{"formula": "reaction IrCp(CO)2* → Ir(CO)2* + (Cp)* on Ir(111) precovered with 1.9 (Cp) per nm²", "case": "1.61 nm² of surface per periodic cell", "xc": "rev-vdW-DF2", "remark": "the layer has a lower arrangement that the search missed", "transition-state Ir–C bond length for the bond being broken [Å]": 2.56, "imaginary frequency of the transition state (magnitude, rigid slab) [cm^-1]": 238, "Bader charge on the adsorbate in the transition state (net) [e]": -0.34, "change in forward activation energy on including zero-point energy [eV]": -0.04}